DFT results

At the PBEsol level, the (110) surface of Tl2GeF6 (Fm-3m) (12.0 Å film) shows an ionization energy of 7.8 eV. At the r2SCAN level, an arsenic-on-silicon substitution (AsSi) (5-fold site) in Y2NbIr4Si3 (P-4m2) (site fraction 1/12) shows a unit-cell edge length a of 4.085 angstrom, a c of 10.42 angstrom, an average nearest-neighbor distance at the 5-coordinate dopant site of 2.480 angstrom and a volumetric strain based on volume per atom of 0.405 %. At the PET-OMat-S+D3(BJ) (machine-learned potential) level, the (1 1 0) face of Ba2SrSeO6 (Fm-3m) (8.8 Å thick layer) shows a surface energy γ of 1.3 J m-2. At the SevenNet-0 (machine-learned potential) level, LaPbO (P4/nmm) shows an elastic stiffness constant C44 of 8.09 GPa, an isotropic Poisson ratio (VRH) of 0.365, a polycrystalline P-wave velocity of 2.994 km/s, an isotropic aggregate VS of 1.379 km/s and a ΘD (elastic) of 157.7 K. At the r2SCAN level, V4WIr5 (P4/mmm) shows a near-Fermi-level density of states (DOS, window half-width ≈ 0.2 eV) of 0.919 states/eV per atom. According to HSE06, a neutral tellurium-on-selenium antisite (TeSe) in LaAgSeTe (P21/c) (calculated in a cell of 32 atoms) has a theoretical width of the largest electronic gap close to EF of 1.206 eV and a theoretical E_LUMO − E_HOMO of 1.206 eV. At the TASK level, the (11-20) face of LaCuS2 (P3m1) (6.1 Å thick layer) shows an electron affinity (EA) of 1.8 eV. At the rev-vdW-DF2 level, an antimony-on-tellurium substitution (SbTe) (next to 2 Cd and 2 Zn) in Cd2Zn2SeTe3 (P-4m2) (site fraction 1/12) (remark: doubtful: it includes the strain energy of another functional's geometry) shows a substitutional energy of 1.3 eV. According to MS1, NbSe2Br2 (C2/m) has an electron effective mass of 1.28 m_0. According to HSE06, HfTi2AlN (Cmcm) has a theoretical bandgap of 0.0 eV. At the HSE06 level, the (1 0 1) face of Zr4AuGa (P4/mcc) (4.2 Å thick layer) shows a work function φ of 3.7 eV. At the HSE06 level, InGa3Al4Sb4As4 (P1) shows an atomic volume of 27 Å^3/atom.